Computed values

## CuF₆K₂Pd [I4/mmm, #139]
r2SCAN results
m_e* in the ab plane: 1.7 m_0
electron effective mass along c: 15 m_0

## Fr₃PaS₄ [Cmmm, #65]
r2SCAN+rVV10 results
electron effective mass along c: 2.5 m_0
effective electron mass in the a direction: 7.1 m_0

## Ba2SrWO6 [C2/m]
r2SCAN results
electron mass parallel to the b-axis: 0.66 m_0
effective electron mass at 11° to the c direction: 0.76 m_0
electron effective mass m* along a direction tilted 11° from the reciprocal axis a*: 1.9 m_0

## AuCdCsTe₂ [Cmme, #67]
r2SCAN+rVV10 results
effective electron mass in the a direction: 0.42 m_0
electron mass parallel to the b-axis: 0.44 m_0
electron effective mass along c: 0.80 m_0

## Ba2P2TeO9 [P-1]
r2SCAN results
electron effective mass along [11̄0]: 0.95 m_0
electron effective mass along a direction 4° from [110]: 1.7 m_0

## KNaO₃Se [P3̄m1, #164]
r2SCAN results
m_e* in the ab plane: 1.2 m_0
electron effective mass along c: 1.4 m_0

## CH₃ClN₄O₄ [P2₁/c, #14]
r2SCAN+rVV10 results
effective electron mass in the a direction: 12 m_0
electron mass parallel to the b-axis: 25 m_0

## Cs₄O₅Po [I4, #79]
r2SCAN results
m_e* in the ab plane: 0.94 m_0
electron effective mass along c: 0.95 m_0

## Ag₂BGaO₄ [I4̄, #82]
r2SCAN results
m_e* in the ab plane: 0.32 m_0
electron effective mass along c: 0.35 m_0

## CdCl₂H₂S [Cmc2₁, #36]
r2SCAN+rVV10 results
electron effective mass along c: 0.40 m_0
electron mass parallel to the b-axis: 0.42 m_0
effective electron mass in the a direction: 0.55 m_0

## Cl₆InK₂Tl₃ [C2/m, #12]
r2SCAN+rVV10 results
electron mass parallel to the b-axis: 0.31 m_0
electron effective mass along c: 0.37 m_0
m_e* (⊥ bc): 1.4 m_0

## C8H10K2O10 [P21/c]
r2SCAN+rVV10 results
electron effective mass along a direction 9° from [101̄]: 5.8 m_0
electron effective mass along a direction 6° from [101]: 8.5 m_0

## Ba2LaInS5 [Cmc21]
r2SCAN+rVV10 results
effective electron mass in the a direction: 0.22 m_0
electron effective mass along c: 0.40 m_0
electron mass parallel to the b-axis: 0.70 m_0

## Cl₄IRb [I4/mcm, #140]
r2SCAN+rVV10 results
m_e* in the ab plane: 1.9 m_0
electron effective mass along c: 0.79 m_0

## BaGa₂Te₄ [I422, #97]
r2SCAN+rVV10 results
m_e* in the ab plane: 0.25 m_0
electron effective mass along c: 0.24 m_0

## LaAg2SbSe4 [Imma]
r2SCAN+rVV10 results
electron mass parallel to the b-axis: 0.21 m_0
electron effective mass along c: 0.24 m_0
effective electron mass in the a direction: 0.26 m_0

## K₃Pb₂S₆U [C2/m, #12]
r2SCAN+rVV10 results
electron effective mass at 19° from c*: 3.1 m_0
electron effective mass at 19° from the a axis: 7.8 m_0
electron mass parallel to the b-axis: 9.6 m_0

## AuCs₃Se₂ [R3̄c, #167]
r2SCAN+rVV10 results
m_e* in the ab plane: 0.66 m_0
electron effective mass along c: 0.27 m_0

## C₂₀H₂₀Cl₂N₂O₄ [P1̄, #2]
r2SCAN+rVV10 results
effective electron mass at 12° to the c direction: 30 m_0
electron effective mass at 19° from the a axis: 43 m_0

## Nb₃O₆Zr [R3̄, #148]
r2SCAN results
m_e* in the ab plane: 4.2 m_0
electron effective mass along c: 4.5 m_0

## N₃Sr₂W [P1̄, #2]
r2SCAN results
electron effective mass along a direction 18° from [011]: 0.63 m_0
electron effective mass at 29° from the a axis: 0.84 m_0
electron effective mass along a direction 13° from [11̄1]: 0.96 m_0

## MgBe2S3 [Cc]
r2SCAN results
electron effective mass along [101]: 0.35 m_0
electron mass parallel to the b-axis: 0.37 m_0
electron effective mass along a direction 2° from [101̄]: 0.57 m_0

## IrO₂Rb₃ [Pnnm, #58]
r2SCAN+rVV10 results
electron mass parallel to the b-axis: 4.2 m_0
electron effective mass along c: 35 m_0
effective electron mass in the a direction: 38 m_0

## AsCa₃P [C2/c, #15]
r2SCAN+rVV10 results
electron effective mass at 15° from the a axis: 0.36 m_0
electron mass parallel to the b-axis: 0.38 m_0
electron effective mass at 15° from c*: 0.44 m_0

## CCoF₅O₃Sr₂ [P2₁/c, #14]
r2SCAN+U results
effective electron mass at 16° to the c direction: 28 m_0
electron mass parallel to the b-axis: 31 m_0

## Pb₂Se₃Sr [Immm, #71]
r2SCAN+rVV10 results
electron mass parallel to the b-axis: 0.12 m_0
effective electron mass in the a direction: 0.57 m_0
electron effective mass along c: 0.60 m_0

## CuPaS₅Sn₂ [Cmc2₁, #36]
r2SCAN+rVV10 results
effective electron mass in the a direction: 4.1 m_0
electron effective mass along c: 13 m_0

## C₁₁H₁₈Cl₂N₄OZn [P1̄, #2]
r2SCAN+rVV10 results
electron effective mass at 7° from the a axis: 2.5 m_0
effective electron mass at 15° to the c direction: 12 m_0
electron effective mass at 14° from the normal to the ac plane: 22 m_0

## Rb₃ScTe₆Tm₂ [C2/m, #12]
r2SCAN+rVV10 results
electron effective mass at 2° from c*: 0.95 m_0
electron mass transverse to that direction: 0.50 m_0

## CsNH2 [P1]
r2SCAN results
electron effective mass along a direction 9° from [110]: 0.46 m_0
electron mass transverse to that direction: 0.41 m_0

## CoNaS₂ [P3̄m1, #164]
r2SCAN results
m_e* in the ab plane: 0.60 m_0
electron effective mass along c: 1.2 m_0

## AgF₅Sc [Immm, #71]
r2SCAN results
electron effective mass along c: 6.9 m_0
electron mass parallel to the b-axis: 20 m_0
effective electron mass in the a direction: 25 m_0